Calculated properties

1. HgInVCl6 (space group C2, No. 5): r2SCAN+U+rVV10 electron density-of-states effective mass 9.6 m_0, CB effective density of states at 300 K 7.5e+20 per cm³, energy difference from the first conduction band to the next with the same spin 1.21 eV, m_h* 2.9 m_0, density-of-states mass m_d* for holes 4.1 m_0, effective density of states in the valence band at 300 K 2e+20 per cm³